DFT results

Q: What does TPSS give for Hf3TiN2 (Amm2)?
A: The calculated band gap is 0.00 eV.

Task: estimate the SevenNet-l3i5+D3(BJ) (machine-learned potential) result for NaAsSe₂ (R3̄m).
Answer: second-order elastic constant C44 21.95 GPa, Poisson's ratio ν_H in the Hill approximation 0.285, longitudinal sound velocity v_l (polycrystalline) 4.026 km s⁻¹, aggregate shear-wave velocity V_S 2.206 km s⁻¹ and θ_D from elastic constants 258.6 K

Q: What does GGA-PBEsol give for GeBiGaTe₄ (I4̄m2) (on the lattice of GeBiSbTe4)?
A: The calculated band gap is 0.00 eV.

Task: estimate the PET-OMat-S (machine-learned potential) result for Ta₂NbCN₂ (Pm).
Answer: bulk modulus B_0 284 GPa

Q: What does GGA-PBE give for NbP (I4₁md)?
A: The volume per atom is 16.0 A^3/atom.

Q: What does LDA give for HfMoN₂ (P6̄m2) (-0.8% uniaxial strain along [1-100])?
A: The density of states within about 0.2 eV of the Fermi energy is 0.422 states/eV per atom.

Q: What does LDA give for 1T-VTe₂ (P3̄m1)?
A: The density of states within about 0.2 eV of the Fermi energy is 0.821 states/eV per atom, the mean Fermi velocity ⟨v_F⟩ is 3.090 10⁵ m/s, the degree of spin polarisation around E_F is 0.28 % and the highest spin moment of any atom is 0.208 μB.

Q: What does r2SCAN+D3(BJ) give for AlB₇N₈ (Pmm2)?
A: The volume per atom is 9.4 A^3/atom.

Q: What does GGA-PBE give for Ti2SiGe (C2/m)?
A: The unit-cell edge length a is 4.438 Å, the unit cell dimension b is 3.679 Å, the lattice constant c is 7.599 Å, the calculated density is 5.281 g/cc, the average distance from each atom to its closest neighbor is 2.618 Å and the cell angle beta (conventional cell) is 95.30 °.

Q: What does GGA-PBEsol give for Cd3SeTe2 (Imm2) (+3.6% shear strain between [010] and [100])?
A: The average distance from each atom to its closest neighbor is 2.690 Å, the shortest bond length from Cd to its first coordination sphere is 2.634 Å and the maximum distance from Cd to its first-shell neighbors is 2.803 Å.

Task: estimate the r²SCAN result for GeSi3O8 (Immm) (-1.5% biaxial strain in the (010) plane).
Answer: lowest optical phonon frequency at Γ (imaginary shown as negative) 203.9 cm-1

Task: estimate the PBEsol+D3 result for In4Se3S (P3m1).
Answer: volume per atom 27.5 A^3/atom